A nearest-neighbor H_i–Ge_Al pair in 2H-AlN (charge +1, spin 1/2, about Cs symmetry, nucleus: N with 4 Al at 1.87 to 1.90 Å, 2.32 Å from the atom with the most spin) was studied in hybrid DFT (HSE06) (remark: this charge is never the stable one), where its ¹⁴N isotropic hyperfine coupling constant equals 8.69 MHz, its ¹⁴N anisotropic hyperfine constant b (A∥ = a + 2b) equals 3.11 MHz, its quadrupolar coupling constant CQ for nitrogen-14 equals 0.08 MHz, its Voronoi spin population of the atom equals 0.055 electrons, its s-orbital spin population in the atom's PAW sphere equals 0.004 electrons and its p-projected spin magnetization within the atom's PAW sphere equals 0.038 electrons.